r²SCAN+rVV10 predicts that one Na atom on free-standing graphene with a Stone-Wales defect (at the site where it adsorbs) (remark: the spin state depends on the k-mesh) has a m<sub>Hirshfeld</sub>(Na) of 0.00 μB and a total magnetisation of 0 μB.

r²SCAN+rVV10 gives single Na atom on S-deficient freestanding monolayer 1T-HfS<sub>2</sub>, with a closest pair of S atoms removed from the top and bottom surfaces (at the first-order saddle point of the penetration path) (remark: the spin state depends on the k-mesh) a m<sub>Hirshfeld</sub>(Na) of 0.00 μB and a total magnetisation of 1 μB.

r²SCAN+rVV10 predicts that single Na atom on free-standing monolayer 1H-MoSe<sub>2</sub> with one Se of the top layer substituted by O (adatom arriving from the upper side, at its relaxed position) (remark: the spin state depends on the k-mesh) has a m<sub>Hirshfeld</sub>(Na) of 0.00 μB and a total magnetisation of 1 μB.